Simulation summary

## gas-phase electron-impact dissociative ionization NbCl₃ + e⁻ → Cl⁺ + NbCl₂ + 2e⁻
CCSD(T)//ωB97X-D3(BJ) results
remark: not checked against measurements
thermochemical threshold at 0 K: 17.15 eV

## CH₃C* dissociation to CH₂C* + H* on Si-terminated RhSi(011), a MnP-type structure indexed with b < a < c
RPBE//rev-vdW-DF2 results
transition-state energy relative to the adsorbed reactant: 0.75 eV

## Sr-doped, O-deficient tetragonal Hf₀.₅Zr₀.₅O₂ (P42/nmc) with Sr on 3.12% of cation sites and compensating vacancies on 1.56% of O sites, coherent with the (001) plane of the polar phase at 0% biaxial strain, in its own most stable orientation, one SQS supercell (Zr₁₆Hf₁₅SrO₆₃)
GGA-PBEsol results
remark: not checked against measurements; the tetragonal cell is distorted, and is tetragonal only on average
shortest lattice parameter of the pseudocubic cell: 5.040 angstrom
length of the middle pseudocubic axis: 5.091 angstrom
longest pseudocubic lattice parameter: 5.253 angstrom

## a-In–Ga–Zn–O with cation ratio In:Ga:Zn = 4:1:1, O atom (bonded to 3 In and 1 Ga; 3.68 Å from the defect) at an O vacancy (charge 0; the missing O was bonded to 1 In and 2 Ga; nearest metals Ga at 1.4 Å, In at 1.9 Å, Ga at 2.0 Å, In at 3.5 Å and In at 3.6 Å)
LAK on r2SCAN geometries results
remark: such values missed their lab check; a learned potential made the glass
nuclear quadrupole coupling constant C_Q of ¹⁷O: -1.47 MHz

## fluorinated anatase TiO₂(101) at an F density of 10.3 per nm², reaction Ti(CH3)4* → Ti vacancy + Ti(CH3)4(g) at a top Ti atom (originally bonded to 4 O and 2 F), A = 1.16 nm² per surface cell
ωB97M-V//r2SCAN+rVV10 results
remark: not checked against measurements; a state may be metastable
desorption energy of the volatile etch product: 1.96 eV

## gas-phase reaction SbH2(OSiMe3) → SbH + SiMe3(OH)
transition-state theory on CCSD(T)//PBE0-D3(BJ) results
remark: not checked against measurements; the products need a change of spin
log10[k∞(200 °C)/s⁻¹]: -9.2
log10[k∞(300 °C)/s⁻¹]: -5.3
log10[k∞(400 °C)/s⁻¹]: -2.5

## bare Al(111), intact adsorbed SiH2Cl2, coverage 0.91 per nm²
r2SCAN on r2SCAN+rVV10 geometries results
remark: partly dissociated, with a bond stretched by over 18%; at best metastable, as a reacted form is lower
work function with the adsorbate present: 4.48 eV

## amorphous InGaZnO₄ cooled from the melt at 3 K/ps, O atom (neighbours Ga at 1.94 Å (which has 5 O), In at 2.08 Å (5 O), In at 2.20 Å (6 O), In at 2.24 Å (6 O)), undefected host, quenched structure no. 4, broadening width 1 eV, energies corrected to reproduce the experimental peak in ZnO
r2SCAN with a full core hole results
remark: not checked against measurements; a learned potential made the glass
O K-edge absorption cross section at the 1st of 2 peaks: 1.07 Mb
cross section at the 2nd of 2 maxima in the O K-edge NEXAFS: 0.88 Mb

## amorphous Al2O3 with 7.2 OH per nm², bis(cyclopentadienyl)dihydridomolybdenum adsorbed on a full inhibitor layer of (dimethylamino)trimethylsilane (bound by SiMe3(NMe2) + H* → SiC3H9* + C2H7N; 2.7 per nm²), less one molecule per cell,, 1.11 nm² cell
transition-state theory on r2SCAN+rVV10 results
remark: not checked against measurements; one patch of a glass that a learned potential made; the slab has a lower form; with estimated vibrations
Arrhenius Ea for molecular desorption at 250 °C: 0.77 eV
log10 of the prefactor of molecular desorption in s⁻¹ at 250 °C: 17.0
log10 k_des (k_des in s⁻¹) for desorption of the intact molecule at 150 °C: 7.8
log10 k_des (k_des in s⁻¹) for desorption of the intact molecule at 250 °C: 9.6
log10 k_des (k_des in s⁻¹) for desorption of the intact molecule at 350 °C: 10.8

## wurtzite GaN with La on 33.3% of the cation sites, (0001) film at -1% biaxial strain, one quasi-random Ga32La16N48 cell
r2SCAN+rVV10 results
volume per cation: 27.84 Å3
unit-cell c/a ratio: 1.640
u_avg (wurtzite internal parameter): 0.3758
mean biaxial stress (tension positive): -1.9 GPa

## TiSi in Pnma
PBEsol on rescaled r2SCAN geometries results
remark: not checked against measurements
area-normalised bulk conductance in the ballistic limit ([100] direction, 300 K): 0.254 ×10¹⁵ S/m²

## F in place of one Si atom 2.1 Å below the Sc-terminated ScSi(010) surface, axes c < a < b, F relaxes off the site
r2SCAN+rVV10 on rescaled rev-vdW-DF2 geometries results
remark: the same calculation in rev-vdW-DF2 missed its lab check on pure metals
E_f(F_Si) vs. HF(g) − 0.5 H₂(g) and solid Si: 0.00 eV
impurity segregation energy, E(this site) − E(same site type 5.4 Å deep): -0.17 eV

## amorphous HfO₂ surface bearing 6.7 OH groups per nm², reaction O-H* + RuCpEt(CO)2 → O-RuEt(CO)2* + CpH (RuCpEt(CO)2 = dicarbonyl(cyclopentadienyl)(ethyl)ruthenium), 1.19 nm² slab cell, gas phase at 10 Pa
transition-state theory on ωB97M-V//r2SCAN+rVV10 results
remark: r2SCAN+rVV10 missed its lab check on sticking probabilities; a higher saddle may lie on the way; one patch of a glass that a learned potential made
Arrhenius Ea of the reaction from the adsorbed state at 250 °C: 1.64 eV
log10 of the rate constant from the adsorbed state in s⁻¹ at 250 °C: -3.4
decadic logarithm of the reverse reaction rate constant, k in s⁻¹, at 250 °C: 5.0
log10 of the reaction probability per surface collision at 250 °C: -12.1

## methylated amorphous SiO2 (a model of SiOCH), with 2.8 Si-CH3 and 1.4 OH per nm², reaction C4H12NSi* + NH3 → C4H14N2Si + H* at a full inhibitor layer of bis(dimethylamino)dimethylsilane (bound by SiMe2(NMe2)2 + H* → SiC4H12N* + C2H7N; 0.7 per nm²), 1.45 nm² cell, gas at 10 Pa
transition-state theory on r2SCAN+rVV10 results
remark: this method missed its lab check on layers' densities and losses; one patch of a glass that a learned potential made; the slab may have a lower form
Arrhenius Ea of the reaction from the adsorbed state at 250 °C: 1.49 eV
log₁₀ of the Arrhenius prefactor for the surface reaction starting from the adsorbed state, in s⁻¹, at 250 °C: 9.6
log10 of the rate constant from the adsorbed state in s⁻¹ at 250 °C: -4.8
decadic logarithm of the reverse reaction rate constant, k in s⁻¹, at 250 °C: 2.8
Arrhenius activation energy of the gaseous product's desorption step, 250 °C: 0.82 eV
log10(A_des / s⁻¹) for the gaseous product at 250 °C: 18.6

## Ca/Si co-substituted wurtzite GaN with cation-site fractions of 4.17% Ca and 4.17% Si, fully relaxed, single Ga₄₄Ca₂Si₂N₄₈ SQS, single domain
DFT-LDA results
remark: not checked against measurements
piezoelectric stress constant e33: 0.84 C/m2
piezoelectric stress constant e31: -0.46 C/m2
piezoelectric stress constant e15: -0.34 C/m2
e31,eff of a substrate-clamped thin film: -0.69 C/m2

## hydrogenated amorphous silicon carbonitride (SiCN:H) with 39% H (modelled as Si36N22C28H54), one CO2 molecule, at one cell's bottleneck, centred 1.96 Å from the nearest atom of the undisturbed glass, closest contact C to H 2.12 Å
rev-vdW-DF2 on r2SCAN+rVV10 geometries results
remark: not checked against measurements; the glass is a bond-switching model; for the intact gas, which may also react with the glass
ETS − E_gas for permeation (TS: highest point of the easiest path through the glass, gas: free-gas reference state): 0.42 eV
ETS − E_min for diffusion (TS: highest point of the easiest path through the glass, min: lowest-energy site): 0.70 eV

## orthorhombic (Pca2_1) Hf₀.₅Zr₀.₅O₂(111) ferroelectric capacitor with Ru(0001) electrodes at zero bias, 6 cation planes thick, ordered alloy, hcp Ru strained to fit the film, abrupt single-domain model, polarization counted from cubic fluorite, with 1 O removed for each outermost cation at its top interface, polarized toward the top interface, at the interface that the polarization points toward
r2SCAN+rVV10 results
remark: not checked against measurements
surface density of contacts between the film's Zr and the electrode's Ru: 22.1 per nm²
min. contact length (film Zr to electrode Ru): 2.51 angstrom
interatomic distance averaged over Zr(film)···Ru(electrode) contacts: 3.14 angstrom
surface density of contacts between the film's Hf and the electrode's Ru: 17.7 per nm²
min. contact length (film Hf to electrode Ru): 2.68 angstrom
interatomic distance averaged over Hf(film)···Ru(electrode) contacts: 3.01 angstrom

## pair of neutral Li and Mn atoms in vacuum, for the lowest-energy unrestricted determinant found
scalar-relativistic r2SCAN results
remark: spin-contaminated, so the true ground state's may differ
excess of α over β electrons at an interatomic distance of 0.45 Å: 0.00
excess of α over β electrons at an interatomic distance of 0.5 Å: 0.00
excess of α over β electrons at an interatomic distance of 0.6 Å: 0.00
excess of α over β electrons at an interatomic distance of 0.7 Å: 0.00
excess of α over β electrons at an interatomic distance of 0.8 Å: 0.00
excess of α over β electrons at an interatomic distance of 0.9 Å: 0.00

## decomposition of surface-bound NCCN to surface-bound CCN and nitrogen adatom on Ir(111)
harmonic transition-state theory on RPBE//rev-vdW-DF2 results
base-10 logarithm of the forward reaction rate constant in s⁻¹ at 200 °C: 3.9
base-10 logarithm of the forward reaction rate constant in s⁻¹ at 300 °C: 5.5
base-10 logarithm of the forward reaction rate constant in s⁻¹ at 400 °C: 6.6
log10 of the reverse rate constant in s⁻¹ at 300 °C, per site at unit coverages: -3.8

## cyclo-C(CHC)CHCHCHCH adsorption structure on Ru(10-11)
rev-vdW-DF2 results
net Bader charge of the adsorbate: -0.89 e
adsorption-induced work function shift Δφ for a surface area of 0.93 nm² per adsorbate: -0.88 eV
top harmonic vibrational frequency of the adsorbed species: 3124 cm-1

## SiO2 on Si(111) (model 2), Si dangling bond (backed by three Si, a centre of the Pb family) near the interface, 1.1 Å into the Si from interface 2
r2SCAN meta-GGA results
remark: one site in one model; the same calculation in HSE06 failed its lab check
effective correlation energy U_eff at charge state 0: 0.86 eV

## decomposition of surface-bound HN(CH₃)₂ to surface-bound CH₃NHCH₂ and hydrogen adatom on Cu(111)
RPBE//rev-vdW-DF2 results
remark: not checked against measurements
reaction energy with each species adsorbed separately: 1.02 eV

## aqueous cleavage of the Si-Si bond of Si(SiH3)(PH2)(OH)-SiH3 (a cluster model of silicon with phosphorus) by HF2⁻, 3 additional explicit H₂O, etchant at 1 mol L⁻¹, associative reaction path
DLPNO-CCSD(T)/CBS//B3LYP-D4 plus ωB97M-V/SMD solvation results
remark: this method missed its lab check
Gibbs free energy barrier at 25 °C (largest rise from the reactants or any preceding minimum): 80.9 kJ/mol
log10 k (Eyring, per bond, k in s⁻¹, 25 °C, 1 M etchant): -1.4

## aqueous conversion of [Pb(C5H7O2)(H2O)3]⁺ (roughly square pyramidal, singlet, ligand bound by 2 carbonyl O) to [Pb(C5H7O2)(H2O)2]⁺ (seesaw, singlet, ligand bound by 2 carbonyl O), balanced by liquid water; ligand, in any protonation state: acetylacetonate
LC-ωPBE-D3(BJ)/SMD//B3LYP-D4 with no outer waters results
remark: not checked against measurements
standard ΔG at 25 °C: -9.1 kJ/mol

## AlCo in No. 221, interstitial boron atom (Bᵢ), in equilibrium with B₂H₆ and H₂ at 1 bar each, compound phases excluded
r2SCAN+rVV10 on rescaled r2SCAN geometries results
remark: not checked against measurements; run without spin, though r2SCAN would give the crystal moments
log₁₀ solubility of B (B/host atomic ratio) at 100 °C: -40.0
log₁₀ solubility of B (B/host atomic ratio) at 400 °C: -19.9
log₁₀ solubility of B (B/host atomic ratio) at 800 °C: -10.5

## silyl-transfer reaction SiHCl₃ + SiH₄ → SiH₃SiHCl₂ + HCl in the gas phase
PW6B95-D3(BJ)//ωB97X-D3(BJ) results
remark: not checked against measurements
298 K reaction enthalpy: 94.2 kJ/mol

## interstitial F at the coincidence interface of Pnma NiSi(010) with two sheets of graphene, one solute per 1.13 nm² of interface, 4:21 surface-cell match, rotation angle 12.6°, graphene under 2.4% and 1% in-plane strain
rev-vdW-DF2 results
remark: the same calculation in r2SCAN missed its lab check; an idealized interface, with no sites tried inside the graphene
change in ideal work of separation per segregant atom, Rice-Wang thermodynamic model, segregant on the NiSi fracture surface (negative if embrittling): -0.26 eV

## otherwise uncovered (110) surface of GaAs, reaction Ga(CH3)2* → GaCH3* + CH3* (decomposition of an adsorbed fragment; the group's CH3 moves to a surface Ga atom that is bonded to its site, and its Ga atom bonds to a surface As atom that is two bonds from its site) at two bonded surface atoms (Ga-CH3 and As-Ga(CH3)2), lateral cell area of 1.35 nm²
transition-state theory on rev-vdW-DF2//r2SCAN+rVV10 results
remark: r2SCAN+rVV10 missed its lab check on barriers; a lower path may exist
log10 of the rate constant in s⁻¹ at 400 °C: 7.4
log10 of the rate constant in s⁻¹ at 550 °C: 8.4
log10 of the rate constant in s⁻¹ at 700 °C: 9.0

## α-N₄Si₃, magnesium incorporated on the silicon sublattice (Mg(Si)), at the 6c position, 4 × N at ⟨d⟩ = 1.73 Å
DD-RSH-CAM results
remark: a further charge may be stable
most positive stable charge: 0.00 e
minimum stable charge q_min: -2 e

## a 5-atom Mg cluster on W(110), unreacted with the surface
GGA-PBEsol results
remark: the same calculation in r2SCAN+rVV10 missed its lab check
energy of the heaped or upright form less the flat-lying form: 1.46 eV

## OH-covered wurtzite CoO(0001) (5.7 bridging OH/nm²) as a model for the native oxide on Co, reaction Ru(EtCp)2 → C14H17Ru* + H* (by C-H scission; Ru(EtCp)2 = bis(ethylcyclopentadienyl)ruthenium) at a full inhibitor layer of butanethiol (bound by BuSH + OH* → C4H9S* + H2O; 5.7 per nm²), less one molecule per cell,, 1.40 nm² slab cell, gas phase at 10 Pa
transition-state theory on HSE06-D3(BJ)//r2SCAN+rVV10 results
remark: not checked against measurements; from a constrained structure, not a true saddle; the final products' energy is unknown; with estimated vibrations
log10 of the net turnover frequency in s⁻¹ at 150 °C, neglecting competing reactions: -34.5
log10 of the net turnover frequency in s⁻¹ at 250 °C, neglecting competing reactions: -28.1
log10 of the net turnover frequency in s⁻¹ at 350 °C, neglecting competing reactions: -23.8

## a-In–Ga–Zn–O with cation ratio In:Ga:Zn = 5:1:3, O atom (bonded to 3 In and 1 Zn; 3.80 Å from the defect) at an O vacancy holding one H (charge +1; as H on metal; the missing O was bonded to 3 In and 1 Zn; nearest metals Zn at 1.6 Å, In at 2.1 Å, In at 2.6 Å, Zn at 3.0 Å and In at 3.0 Å)
LAK on r2SCAN geometries results
remark: such values missed their lab check; a learned potential made the glass
nuclear quadrupole coupling constant C_Q of ¹⁷O: 2.41 MHz